First-principles data

| formula | space group | case | functional | remark | result |
|---|---|---|---|---|---|
| Ga$_{8}$Se$_{5}$S$_{3}$ | Cm | atomically thin sheet, 1L | PBE+D3(BJ) | - | cleaving energy 0.29 J/m² |
| (10-10) trigonal CsTlI2 surface | P-3m1, No. 164 | t_film = 4.5 Å | GGA-PBEsol | - | ionization potential (IP) 5.44 eV |
| NbWS$_{2}$Se$_{2}$ | P3m1 | - | GFN1-xTB (tight binding) | - | DOS near E$_{F}$ (about ±0.4 eV) 0.540 states/eV per atom |
| NiZnAs$_{2}$Te$_{2}$ | Pmn2$_{1}$ | - | r2SCAN+rVV10 | - | calculated band gap E$_{g}$ 0.00 eV |
| Au | Fm-3m | - | TPSS | - | DOS near E$_{F}$ (about ±0.4 eV) 0.302 states/eV per atom |
| BeZn$_{2}$S$_{3}$ | P3m1 | (11$\bar{2}$0)-oriented surface, 7.3 Å slab | HSE06@PBE | - | conduction band minimum below the vacuum level 2.84 eV |
| ZrSeTe | P3m1 | neutral selenium interstitial (Se$_{i}$), 27-site supercell, all Δμ = 0 relative to the elemental phases | rev-vdW-DF2 | doubtful: it includes the strain energy of another functional's geometry | energy of formation 2.05 eV |
| InGaSSe | - | Te substituting for Se in a sheet, 1 in 9 | DFT-LDA | - | conduction band minimum below the vacuum level 4.59 eV |